{"formula": "IrAsP", "sg": "P2_1/c, no. 14", "xc": "HSE06 + SOC", "σ/τ (undoped, best-conducting axis, 600 K) [×10¹⁸ per Ω m s]": 2.7e-05, "σ/τ (undoped, best-conducting axis, 900 K) [×10¹⁸ per Ω m s]": 0.0037, "second-highest principal conductivity over scattering time at 600 K without doping [×10¹⁸ per Ω m s]": 2.1e-05, "second-highest principal conductivity over scattering time at 900 K without doping [×10¹⁸ per Ω m s]": 0.0028, "σ3/τ (undoped, 600 K) [×10¹⁸ per Ω m s]": 1e-05, "σ3/τ (undoped, 900 K) [×10¹⁸ per Ω m s]": 0.0016}
{"formula": "RhAsS4", "sg": "C2/m, no. 12", "xc": "HSE06 + SOC", "σ/τ (undoped, best-conducting axis, 900 K) [×10¹⁸ per Ω m s]": 0.0030, "second-highest principal conductivity over scattering time at 900 K without doping [×10¹⁸ per Ω m s]": 0.0017, "σ3/τ (undoped, 900 K) [×10¹⁸ per Ω m s]": 0.0012}
{"formula": "NaBeAs", "sg": "P6_3/mmc, no. 194", "xc": "HSE06 + SOC", "ratio of electrical conductivity to relaxation time at 900 K without doping [×10¹⁸ per Ω m s]": 0.00012}
{"formula": "InCl", "sg": "Cmcm, no. 63", "xc": "r2SCAN + SOC", "ratio of electrical conductivity to relaxation time at 600 K without doping [×10¹⁸ per Ω m s]": 0.00010, "ratio of electrical conductivity to relaxation time at 900 K without doping [×10¹⁸ per Ω m s]": 0.0077}
{"formula": "FeGeSe", "sg": "P21/c", "xc": "r2SCAN + SOC", "remark": "The undoped crystal's own electrons and holes change the coefficient by 10 μV/K or more up to 10²⁰ per cm³ at 600 K and up to 10²⁰ at 900 K, and the second set's often at heavier doping and lower temperature too. Those values, of which some even have their sign reversed, hang on the gap, and on giving electrons and holes the same relaxation time. r2SCAN usually makes a gap too narrow", "σ3/τ (undoped, 300 K) [×10¹⁸ per Ω m s]": 0.00025, "σ3/τ (undoped, 600 K) [×10¹⁸ per Ω m s]": 0.092, "σ3/τ (undoped, 900 K) [×10¹⁸ per Ω m s]": 0.76}
{"formula": "Ag2CuSbS4", "sg": "I-42m, no. 121", "xc": "r2SCAN + SOC", "remark": "The undoped crystal's own electrons and holes change the coefficient by 10 μV/K or more up to 10¹⁹ per cm³ at 300 K, up to 10²⁰ at 600 K and up to 10²⁰ at 900 K, and the second set's often at heavier doping and lower temperature too. Those values, of which some even have their sign reversed, hang on the gap, and on giving electrons and holes the same relaxation time. r2SCAN usually makes a gap too narrow. HSE06 gives these bands a gap of 0.68 eV", "σa/τ (undoped, 300 K) [×10¹⁸ per Ω m s]": 0.59, "σa/τ (undoped, 600 K) [×10¹⁸ per Ω m s]": 1.9, "σa/τ (undoped, 900 K) [×10¹⁸ per Ω m s]": 4.5, "intrinsic σ/τ along c at room temperature [×10¹⁸ per Ω m s]": 0.23, "intrinsic σ/τ along c at 600 K [×10¹⁸ per Ω m s]": 1.1, "intrinsic σ/τ along c at 900 K [×10¹⁸ per Ω m s]": 2.8}
{"formula": "Ba2TeSe2", "sg": "I4/mmm, no. 139", "xc": "HSE06 + SOC", "σa/τ (undoped, 900 K) [×10¹⁸ per Ω m s]": 7.3e-05, "intrinsic σ/τ along c at 900 K [×10¹⁸ per Ω m s]": 0.00013}
{"formula": "ordered Cd0.5Zn0.5Se", "sg": "R3m, no. 160", "xc": "r2SCAN + SOC", "ratio of electrical conductivity to relaxation time at 600 K without doping [×10¹⁸ per Ω m s]": 6.4e-05, "ratio of electrical conductivity to relaxation time at 900 K without doping [×10¹⁸ per Ω m s]": 0.0047}
{"formula": "Nb2O3", "sg": "C2/c, no. 15", "xc": "HSE06 + SOC", "σ3/τ (undoped, 300 K) [×10¹⁸ per Ω m s]": 33, "σ3/τ (undoped, 600 K) [×10¹⁸ per Ω m s]": 34, "σ3/τ (undoped, 900 K) [×10¹⁸ per Ω m s]": 36}
{"formula": "Sc2TiRh5B2", "sg": "P4/mbm", "xc": "r2SCAN + SOC", "remark": "The undoped crystal's own electrons and holes change the coefficient by 10 μV/K or more up to 10²¹ per cm³ at 300 K, up to 10²¹ at 600 K and up to 10²¹ at 900 K, and the second set's often at heavier doping and lower temperature too. Those values, of which some even have their sign reversed, hang on the overlap, and on giving electrons and holes the same relaxation time. r2SCAN can close a real gap", "σa/τ (undoped, 300 K) [×10¹⁸ per Ω m s]": 28, "σa/τ (undoped, 600 K) [×10¹⁸ per Ω m s]": 33, "σa/τ (undoped, 900 K) [×10¹⁸ per Ω m s]": 39, "intrinsic σ/τ along c at room temperature [×10¹⁸ per Ω m s]": 630, "intrinsic σ/τ along c at 600 K [×10¹⁸ per Ω m s]": 620, "intrinsic σ/τ along c at 900 K [×10¹⁸ per Ω m s]": 610}
{"formula": "AgCuO2", "sg": "C2/m, no. 12", "xc": "HSE06 + SOC", "ratio of electrical conductivity to relaxation time at 600 K without doping [×10¹⁸ per Ω m s]": 0.0088, "ratio of electrical conductivity to relaxation time at 900 K without doping [×10¹⁸ per Ω m s]": 0.22}
{"formula": "CuAlGeSe4", "sg": "I-4, no. 82", "xc": "r2SCAN + SOC", "remark": "The undoped crystal's own electrons and holes change the coefficient by 10 μV/K or more up to 10¹⁸ per cm³ at 900 K, and the second set's often at heavier doping and lower temperature too. Those values hang on the gap, and on giving electrons and holes the same relaxation time. r2SCAN usually makes a gap too narrow. HSE06 gives these bands a gap of 1.95 eV", "σa/τ (undoped, 600 K) [×10¹⁸ per Ω m s]": 3.6e-05, "σa/τ (undoped, 900 K) [×10¹⁸ per Ω m s]": 0.0051, "intrinsic σ/τ along c at 600 K [×10¹⁸ per Ω m s]": 3.5e-05, "intrinsic σ/τ along c at 900 K [×10¹⁸ per Ω m s]": 0.0046}
{"formula": "Ag2MgGeS4", "sg": "Pmn2_1, no. 31", "xc": "r2SCAN + SOC", "ratio of electrical conductivity to relaxation time at 900 K without doping [×10¹⁸ per Ω m s]": 0.00054}
{"formula": "Y6PdBr10", "sg": "P-1, no. 2", "xc": "HSE06 + SOC", "σ/τ (undoped, best-conducting axis, 600 K) [×10¹⁸ per Ω m s]": 0.0077, "σ/τ (undoped, best-conducting axis, 900 K) [×10¹⁸ per Ω m s]": 0.15, "second-highest principal conductivity over scattering time at 600 K without doping [×10¹⁸ per Ω m s]": 0.0066, "second-highest principal conductivity over scattering time at 900 K without doping [×10¹⁸ per Ω m s]": 0.13, "σ3/τ (undoped, 600 K) [×10¹⁸ per Ω m s]": 0.0040, "σ3/τ (undoped, 900 K) [×10¹⁸ per Ω m s]": 0.073}
{"formula": "ordered MoTe1.5Se0.5", "sg": "P3m1, no. 156", "xc": "HSE06 + SOC", "ratio of electrical conductivity to relaxation time at 600 K without doping [×10¹⁸ per Ω m s]": 0.00094, "ratio of electrical conductivity to relaxation time at 900 K without doping [×10¹⁸ per Ω m s]": 0.035}
{"formula": "D022 VAl3", "sg": "I4/mmm, no. 139", "xc": "r2SCAN + SOC", "remark": "The undoped crystal's own electrons and holes change the coefficient by 10 μV/K or more up to 10²¹ per cm³ at 300 K, up to 10²¹ at 600 K and up to 10²¹ at 900 K, and the second set's often at heavier doping and lower temperature too. Those values hang on the overlap, and on giving electrons and holes the same relaxation time. HSE06 gives these bands no gap", "σa/τ (undoped, 300 K) [×10¹⁸ per Ω m s]": 24, "σa/τ (undoped, 600 K) [×10¹⁸ per Ω m s]": 32, "σa/τ (undoped, 900 K) [×10¹⁸ per Ω m s]": 40, "intrinsic σ/τ along c at room temperature [×10¹⁸ per Ω m s]": 33, "intrinsic σ/τ along c at 600 K [×10¹⁸ per Ω m s]": 42, "intrinsic σ/τ along c at 900 K [×10¹⁸ per Ω m s]": 51}
{"formula": "Cu2HfSe3", "sg": "C2/m", "xc": "r2SCAN + SOC", "remark": "The undoped crystal's own electrons and holes change the coefficient by 10 μV/K or more up to 10¹⁸ per cm³ at 600 K and up to 10¹⁹ at 900 K, and the second set's often at heavier doping and lower temperature too. Those values, of which some even have their sign reversed, hang on the gap, and on giving electrons and holes the same relaxation time. r2SCAN usually makes a gap too narrow. HSE06 gives these bands a gap of 1.21 eV", "ratio of electrical conductivity to relaxation time at 600 K without doping [×10¹⁸ per Ω m s]": 0.0075, "ratio of electrical conductivity to relaxation time at 900 K without doping [×10¹⁸ per Ω m s]": 0.14}
{"formula": "Cu2MgGeSe4", "sg": "I-42m, no. 121", "xc": "r2SCAN + SOC", "remark": "The undoped crystal's own electrons and holes change the coefficient by 10 μV/K or more up to 10¹⁸ per cm³ at 600 K and up to 10¹⁹ at 900 K, and the second set's often at heavier doping and lower temperature too. Those values, of which some even have their sign reversed, hang on the gap, and on giving electrons and holes the same relaxation time. r2SCAN usually makes a gap too narrow. HSE06 gives these bands a gap of 1.15 eV", "σa/τ (undoped, 300 K) [×10¹⁸ per Ω m s]": 0.00032, "σa/τ (undoped, 600 K) [×10¹⁸ per Ω m s]": 0.061, "σa/τ (undoped, 900 K) [×10¹⁸ per Ω m s]": 0.44, "intrinsic σ/τ along c at room temperature [×10¹⁸ per Ω m s]": 0.00035, "intrinsic σ/τ along c at 600 K [×10¹⁸ per Ω m s]": 0.066, "intrinsic σ/τ along c at 900 K [×10¹⁸ per Ω m s]": 0.44}
{"formula": "WO3", "sg": "Pbcm", "xc": "r2SCAN + SOC", "σa/τ (undoped, 900 K) [×10¹⁸ per Ω m s]": 4.1e-05, "relaxation-time-normalized electrical conductivity of the undoped crystal parallel to the b axis at 900 K [×10¹⁸ per Ω m s]": 0.00033, "intrinsic σ/τ along c at 900 K [×10¹⁸ per Ω m s]": 0.00041}
{"formula": "ZnInAsSe", "sg": "R3m, no. 160", "xc": "r2SCAN + SOC", "remark": "The undoped crystal's own electrons and holes change the coefficient by 10 μV/K or more up to 10¹⁹ per cm³ at 900 K, and the second set's often at heavier doping and lower temperature too. Those values hang on the gap, and on giving electrons and holes the same relaxation time. r2SCAN usually makes a gap too narrow. HSE06 gives these bands a gap of 0.90 eV", "σa/τ (undoped, 300 K) [×10¹⁸ per Ω m s]": 2.4e-05, "σa/τ (undoped, 600 K) [×10¹⁸ per Ω m s]": 0.014, "σa/τ (undoped, 900 K) [×10¹⁸ per Ω m s]": 0.15, "intrinsic σ/τ along c at room temperature [×10¹⁸ per Ω m s]": 1.4e-05, "intrinsic σ/τ along c at 600 K [×10¹⁸ per Ω m s]": 0.0092, "intrinsic σ/τ along c at 900 K [×10¹⁸ per Ω m s]": 0.11}
{"formula": "Ag2SnSiS4", "sg": "Pmn21", "xc": "r2SCAN + SOC", "σa/τ (undoped, 900 K) [×10¹⁸ per Ω m s]": 0.00011, "relaxation-time-normalized electrical conductivity of the undoped crystal parallel to the b axis at 900 K [×10¹⁸ per Ω m s]": 5.5e-05, "intrinsic σ/τ along c at 900 K [×10¹⁸ per Ω m s]": 5.8e-05}
{"formula": "WNiP2", "sg": "P63/mmc", "xc": "r2SCAN + SOC", "remark": "The undoped crystal's own electrons and holes change the coefficient by 10 μV/K or more up to 10²¹ per cm³ at 300 K, up to 10²¹ at 600 K and up to 10²¹ at 900 K, and the second set's often at heavier doping and lower temperature too. Those values, of which some even have their sign reversed, hang on the overlap, and on giving electrons and holes the same relaxation time. r2SCAN can close a real gap. HSE06 gives these bands no gap", "ratio of electrical conductivity to relaxation time at room temperature without doping [×10¹⁸ per Ω m s]": 230, "ratio of electrical conductivity to relaxation time at 600 K without doping [×10¹⁸ per Ω m s]": 230, "ratio of electrical conductivity to relaxation time at 900 K without doping [×10¹⁸ per Ω m s]": 230}
{"formula": "ordered Mg0.25Hg0.75Te", "sg": "I-42m, no. 121", "xc": "r2SCAN + SOC", "remark": "The undoped crystal's own electrons and holes change the coefficient by 10 μV/K or more up to 10¹⁸ per cm³ at 300 K, up to 10¹⁹ at 600 K and up to 10¹⁹ at 900 K, and the second set's often at heavier doping and lower temperature too. Those values, of which some even have their sign reversed, hang on the gap, and on giving electrons and holes the same relaxation time. r2SCAN usually makes a gap too narrow. HSE06 gives these bands a gap of 0.54 eV", "ratio of electrical conductivity to relaxation time at room temperature without doping [×10¹⁸ per Ω m s]": 0.026, "ratio of electrical conductivity to relaxation time at 600 K without doping [×10¹⁸ per Ω m s]": 0.36, "ratio of electrical conductivity to relaxation time at 900 K without doping [×10¹⁸ per Ω m s]": 1.0}
{"formula": "lautite (CuAsS)", "xc": "HSE06 + SOC", "ratio of electrical conductivity to relaxation time at room temperature without doping [×10¹⁸ per Ω m s]": 2.9e-05, "ratio of electrical conductivity to relaxation time at 600 K without doping [×10¹⁸ per Ω m s]": 0.023, "ratio of electrical conductivity to relaxation time at 900 K without doping [×10¹⁸ per Ω m s]": 0.30}